Simulation summary

r2SCAN predicts that tetragonal Al₃AuCo₂ in P4/mmm has a N(E_F) including spin-orbit coupling of 0.24 per eV per atom.

r2SCAN predicts that La2MgSnN in P4/mmm has a N(E_F) including spin-orbit coupling of 0.48 per eV per atom.

r2SCAN gives Ru2RhPt6 in C2/m a N(E_F) including spin-orbit coupling of 1.28 per eV per atom and a cohesive energy E_c including the spin-orbit interaction of 5.36 eV/atom.

r2SCAN gives tetragonal NbTiSi₂Sb₂ in P4mm a N(E_F) including spin-orbit coupling of 0.32 per eV per atom.

r2SCAN+rVV10 gives Ba2LaTe3 in C2/m a N(E_F) including spin-orbit coupling of 0.39 per eV per atom.

r2SCAN gives Y3Au4Si4 in Immm a N(E_F) including spin-orbit coupling of 0.19 per eV per atom.

r2SCAN gives tetragonal BiGa₃Pt₄La₂ in P-4m2 a N(E_F) including spin-orbit coupling of 0.49 per eV per atom.

r2SCAN+rVV10 predicts that orthorhombic Ba₁₁Sb₁₀ in Immm has a N(E_F) including spin-orbit coupling of 0.03 per eV per atom.

r2SCAN+rVV10 predicts that orthorhombic Sc₄SrTe₆ in Cmcm has a N(E_F) including spin-orbit coupling of 0.50 per eV per atom.

r2SCAN gives tetragonal Fe₄ZrHf₃ in P4/mmm a N(E_F) including spin-orbit coupling of 0.33 per eV per atom and a cohesive energy E_c including the spin-orbit interaction of 5.37 eV/atom.

r2SCAN gives WRhPt in Imm2 a N(E_F) including spin-orbit coupling of 0.55 per eV per atom and a cohesive energy E_c including the spin-orbit interaction of 6.29 eV/atom.

r2SCAN predicts that hexagonal Au₃Co₂Hf₃ in P-62m has a N(E_F) including spin-orbit coupling of 0.50 per eV per atom.

r2SCAN gives tetragonal Ir₂ZrSi₂ in I4/mmm a N(E_F) including spin-orbit coupling of 0.31 per eV per atom and a cohesive energy E_c including the spin-orbit interaction of 6.51 eV/atom.

r2SCAN predicts that cubic Ta₄ZrHf in F-43m has a N(E_F) including spin-orbit coupling of 1.94 per eV per atom and a cohesive energy E_c including the spin-orbit interaction of 6.85 eV/atom.

r2SCAN predicts that orthorhombic Ga₂Pt₅Ni in Pbam has a N(E_F) including spin-orbit coupling of 0.46 per eV per atom.

r2SCAN predicts that tetragonal PtNi₃Y₂As₄ in P-4m2 has a N(E_F) including spin-orbit coupling of 0.41 per eV per atom.

r2SCAN gives Sc2MnSn2 in C2/m a N(E_F) including spin-orbit coupling of 0.43 per eV per atom.

r2SCAN predicts that Y4Au3Sn in Pmm2 has a N(E_F) including spin-orbit coupling of 0.65 per eV per atom.

r2SCAN+rVV10 predicts that orthorhombic Bi₆In₂Sr₅ in Pbam has a N(E_F) including spin-orbit coupling of 0.15 per eV per atom.

r2SCAN gives monoclinic In₃Ir₂Sr₂ in C2/m a N(E_F) including spin-orbit coupling of 0.40 per eV per atom.

r2SCAN predicts that Hf2TiNi3PdAs4 in Pm has a N(E_F) including spin-orbit coupling of 0.13 per eV per atom.

r2SCAN predicts that Ag3Au2Zn2 in Immm has a N(E_F) including spin-orbit coupling of 0.31 per eV per atom.

r2SCAN gives orthorhombic Cu₂IrCa₃ in Pnma a N(E_F) including spin-orbit coupling of 0.63 per eV per atom and a cohesive energy E_c including the spin-orbit interaction of 3.60 eV/atom.

r2SCAN predicts that monoclinic Sn₄Co₅Zr₁₈ in Pm has a N(E_F) including spin-orbit coupling of 0.97 per eV per atom.